Q: What does r2SCAN+rVV10 give for Cs₂Tl₂CaCl₆ (cesium thallium calcium chloride) (C2/m)?
A: The EFG tensor eigenvalue V_zz for Ca is -0.15 ×10²¹ V/m², the EFG asymmetry parameter η at the Ca site is 0.45, the abs(C_Q) for Ca is 0.148 MHz and the max. NQR freq. (Ca) is 0.031 MHz.

Q: What does r²SCAN give for Y₄MgSe₅ (yttrium magnesium selenide) (I4/m)?
A: The EFG tensor eigenvalue V_zz for Y is 1.17 ×10²¹ V/m², the EFG asymmetry parameter η at the Y site is 0.08, the EFG tensor eigenvalue V_zz for Mg is 0.59 ×10²¹ V/m², the EFG asymmetry parameter η at the Mg site is 0.00, the abs(C_Q) for Mg is 2.84 MHz and the max. NQR freq. (Mg) is 0.851 MHz.